Computed values

Cl at the Σ11 (113)[1-10] symmetric tilt grain boundary in fcc Ir, one solute atom per 0.86 nm²; RPBE (remark: the same calculation in r2SCAN missed its lab check); segregation energy at the most stable site, relative to a substitutional site in bulk Ir (negative = favorable segregation) -1.11 eV